compound	space group	functional	result
tetragonal La1 Pd6 Y1	P4/mmm	DFT (r2SCAN)	mean net atomic charge of La from Bader analysis 1.46 e; mean net atomic charge of Y from Bader analysis 1.74 e; mean net atomic charge of Pd from Bader analysis -0.53 e
hexagonal Cu₄(NH₃)(CN₂)₂	P6₃mc	DFT (r2SCAN)	hole effective mass in the ab plane 1.9 mₑ; hole mass parallel to the c-axis 1.3 mₑ